DFT results

## Ni5Cu2Ga (I4/mmm)
r²SCAN results
states at the Fermi level: 0.54 per eV per atom

## Au5ZnSb (P4/mmm)
HSE06 results
calculated band gap with spin-orbit coupling: 0.00 eV

## CaMg14VO16 (P4/mmm)
r²SCAN+U results
formation energy: -2.96 eV/atom

## V3Fe2Pt3 (Immm)
r²SCAN results
mean interband ε2 from 800 to 2500 nm: 41